First-principles data

When VAg3 (I4/mmm) is calculated with HSE (remark: not the ground state), the net spin moment is 0.9 μB per atom.